{"formula": "trigonal Nb₂TiC₃", "sg": "P3̄m1", "xc": "DFT (PBEsol)", "elastic constant C33 [GPa]": 534.9, "elastic constant C44 [GPa]": 233.3, "free-carrier plasma energy averaged over all directions [eV]": 6.166, "basal-plane Drude plasma energy ħω_p [eV]": 6.097, "c-axis Drude plasma frequency [eV]": 6.302, "product of resistivity and electron mean free path, averaged over directions [10⁻¹⁶ Ω m²]": 9.098}
{"formula": "trigonal GaBPSb", "sg": "P3m1", "case": "-3% [0001] uniaxial strain", "xc": "DFT (PBEsol)", "elastic constant C33 [GPa]": 269.8, "elastic constant C44 [GPa]": 46.79, "E_strained − E_unstrained [meV per atom]": 13.51, "isotropic Poisson ratio (VRH)": 0.236, "polycrystalline P-wave velocity [km s⁻¹]": 6.021, "speed of sound (shear waves, polycrystal) [km s⁻¹]": 3.541}
{"formula": "tetragonal HgH₂", "sg": "P4₂/mnm", "xc": "DFT (PBEsol)", "elastic constant C33 [GPa]": 23.36, "elastic constant C44 [GPa]": 7.13, "isotropic Poisson ratio (VRH)": 0.299}
{"formula": "tetragonal ordered Ge₀.₂₅Si₀.₇₅", "sg": "P4̄m2", "case": "-0.8% isotropic strain within the (001) plane", "xc": "DFT (PBEsol)", "elastic constant C33 [GPa]": 154.2, "elastic constant C44 [GPa]": 71.49, "E_strained − E_unstrained [meV per atom]": 1.382, "mean in-plane normal stress in the tension-positive convention [GPa]": -1.357, "isotropic Poisson ratio (VRH)": 0.232, "polycrystalline P-wave velocity [km s⁻¹]": 7.327}